Calculated properties

formula & symmetry & theory & maximum local moment m_max [Bohr magnetons] & μ_0M_s [T] & absolute DOS spin polarization at EF [%] & energy of the lowest non-ferromagnetic order relative to the ferromagnetic state [meV per magnetic atom] \\
\hline
Mn2Fe3 & C2/c & r2SCAN & 3.61 & 2.78 & 47 & 44 \\